First-principles data

β-gallium oxide (C2/m), titanium replacing gallium, minimum-energy configuration at every charge state by DD-r2SCAN (remark: not checked against measurements) -> Ω$_{rel}$ for q = +1 with E$_F$ at the valence-band maximum 1.3 Å³, ΔV$_{rel}$ (q = +1, E$_F$ = E$_C$) 8.5 Å³, slope of defect formation energy vs. (001) biaxial tensile strain, charge state +1, Fermi level at VBM -6 meV/%, dE_f/dε (uniaxial stress ∥ [100], tensile ε > 0, q = +1, E$_F$ = E$_{VBM}$) 3 meV/%
4H-SiC (P63mc), Mo on Si's site, in its lowest form at each charge by r2SCAN (remark: not checked against measurements) -> relaxation volume ΔV$_{rel}$ of the 0 charge state 7.6 Å³, rate of change of formation energy with (001) in-plane biaxial tensile strain at charge 0 -230 meV/%, formation energy change per unit tensile strain under [100] uniaxial stress, defect charge 0 -92 meV/%